Calculated properties

(010) monoclinic Ga2Al3P2As3 surface in Cm, no. 8, 4.0 Å film by SCAN → electron affinity 3.72 eV
trigonal Te in P3121, no. 152, neutral interstitial hydrogen atom (H_i), 27-atom cell by PBEsol+D3 → theoretical E_LUMO − E_HOMO 0.000 eV